DFT results

rev-vdW-DF2 run on a-SiO₂ (4.1 OH/nm²), band of the wag of CH2 bonded to two C (mixed with the C-C stretch of CH bonded to two C and Ru; bend of CH bonded to two C and Ru; one mode per cell) at the reacting site before the step O-H* + O-Ru(EtCp)* → (O)2Ru* + EtCpH (earlier: Ru(EtCp)(dmpd) binds at O-H and loses dmpd as Hdmpd; dmpd = 2,4-dimethylpentadienyl), 1.5 nm² cell (remark: not checked against measurements; one small patch, and a learned potential made the glass) finished: surface-normal component of the infrared intensity per cell = 0.0 km/mol
PBEsol run on H-terminated Si(100)-(2×1) (one H per dimer atom), band of the antisymmetric stretch of H bonded to two B (the lower in wavenumber of 2 such; one mode per cell) at the reacting site after the step Si-H* + B2H6 → Si-B2H5* + H2, 1.2 nm² cell (remark: not checked against measurements; the product may have lower forms; rough, from few k-points) finished: IR band intensity per simulation cell (sum over both field directions parallel to the surface) = 830 km/mol
rev-vdW-DF2 run on a-InGaZnO₄ (6.9 OH/nm²), band of the twist of SiH2 bonded to two O (one mode per cell) at the reacting site after the step O-SiH3* + H2O → O-SiH2(OH)* + H2 (earlier: SiH3(NiPr2) binds at O-H and loses NiPr2 as HNiPr2), 1.2 nm² cell (remark: not checked against measurements; one small patch, and a learned potential made the glass; the product may have lower forms) finished: surface-normal component of the infrared intensity per cell = 4.8 km/mol